Computed values

MoH2Br8 (C2/m) was studied in r2SCAN+rVV10, where its hole effective mass along [010] equals 2.0 m₀, its mh at 14° to [100] equals 2.6 m₀ and its mh at 14° to the (001) plane normal equals 3.7 m₀.
Cs3CeEr3Se8 (R-3m) was studied in r2SCAN+rVV10, where its hole effective mass in the ab plane equals 0.74 m₀ and its c-axis hole mass mh,c equals 12 m₀.
KBeAcF6 (P21/m) was studied in DFT-r2SCAN, where its hole effective mass along [010] equals 3.1 m₀, its hole effective mass along a direction 3° from [10−1] equals 19 m₀ and its hole effective mass along a direction 10° from [101] equals 30 m₀.
Within DFT-r2SCAN, Cd2(AsO4)F (C2/c) is found to have a hole effective mass along [010] of 2.0 m₀, a mh* (2° from c) of 3.1 m₀ and an effective hole mass along a direction tilted 2° from the normal to the b–c plane of 11 m₀.
Ba2LaZn2TaO8 (P4/mmm) was studied in DFT-r2SCAN, where its hole effective mass in the ab plane equals 0.57 m₀.
C10H17N3PbS2 (P-1) was studied in r2SCAN+rVV10, where its mh* (20° from c) equals 0.45 m₀, its effective mass of holes at 20° to the ac-plane normal equals 1.7 m₀ and its mh at 4° to [100] equals 7.6 m₀.
Ta3Sb(PO4)6 (R3) was studied in DFT-r2SCAN, where its hole effective mass in the ab plane equals 12 m₀ and its c-axis hole mass mh,c equals 12 m₀.
SrMgP3O2N5 (P21/c) was studied in DFT-r2SCAN, where its hole effective mass along a direction 28° from [101] equals 2.4 m₀, its hole effective mass along a direction 13° from [10−1] equals 7.5 m₀ and its hole effective mass along [010] equals 7.5 m₀.
KCeCuTe3 (Cmcm) was studied in r2SCAN+rVV10, where its m*h,a equals 0.57 m₀, its c-axis hole mass mh,c equals 2.7 m₀ and its hole effective mass along [010] equals 17 m₀.
Na2Ni2PaS4 (C2/m) was studied in DFT-r2SCAN, where its mh at 6° to [100] equals 2.0 m₀, its hole effective mass along [010] equals 2.1 m₀ and its mh at 6° to the (001) plane normal equals 12 m₀.
Ba2SrZn3F12 (R-3m) was studied in DFT-r2SCAN, where its hole effective mass in the ab plane equals 1.5 m₀.
Within r2SCAN+rVV10, C10H12CdO8 (C2/c) is found to have a hole effective mass along [010] of 2.4 m₀.
Within r2SCAN+rVV10, RbCmCl4 (P-1) is found to have an effective mass of holes at 9° to the ac-plane normal of 3.1 m₀, a mh at 9° to [100] of 6.8 m₀ and a mh at 2° to the (001) plane normal of 21 m₀.
CsRbBeBr4 (P21/m) was studied in r2SCAN+rVV10, where its hole effective mass along [010] equals 0.64 m₀, its mh at 2° to [100] equals 11 m₀ and its mh at 2° to the (001) plane normal equals 47 m₀.
Within r2SCAN+U, Ba2Co2ClF7 (P21/m) is found to have a c-axis hole mass mh,c of 5.6 m₀ and a hole effective mass along [010] of 13 m₀.
palladium(IV) oxide (P-3m1) was studied in r2SCAN+rVV10, where its hole effective mass in the ab plane equals 2.9 m₀ and its c-axis hole mass mh,c equals 4.6 m₀.
Within r2SCAN+U+rVV10, PbMn5Cl12 (C2/m) is found to have a hole effective mass along [010] of 4.8 m₀ and a m*h,a of 4.8 m₀.
K2Na2ZnAs2 (R-3m) was studied in r2SCAN+rVV10, where its hole effective mass in the ab plane equals 3.2 m₀ and its c-axis hole mass mh,c equals 4.1 m₀.
Rb2Sc2In2O7 (P-31m) was studied in DFT-r2SCAN, where its hole effective mass in the ab plane equals 2.6 m₀ and its c-axis hole mass mh,c equals 2.5 m₀.
Ba2AgCuSe2F2 (P-4m2) was studied in DFT-r2SCAN, where its hole effective mass in the ab plane equals 0.73 m₀.
K3LaU2S6 (C2/m) was studied in r2SCAN+rVV10, where its m*h,a equals 1.7 m₀, its hole effective mass along [010] equals 1.7 m₀ and its effective mass of holes along c* equals 42 m₀.
PtVS4 (P1) was studied in r2SCAN+rVV10, where its hole effective mass along a direction 23° from [1−10] equals 0.87 m₀, its hole effective mass along a direction 12° from [11−1] equals 2.4 m₀ and its hole effective mass along a direction 17° from [111] equals 4.6 m₀.
NaVP2Se6 (C2) was studied in r2SCAN+rVV10, where its hole effective mass along a direction 10° from [10−1] equals 1.9 m₀, its hole effective mass along a direction 4° from [101] equals 2.6 m₀ and its hole effective mass along [010] equals 5.0 m₀.
NaBi(SO4)2 (P21/m) was studied in DFT-r2SCAN, where its hole effective mass along [010] equals 1.4 m₀, its mh at 3° to [100] equals 5.4 m₀ and its mh at 3° to the (001) plane normal equals 24 m₀.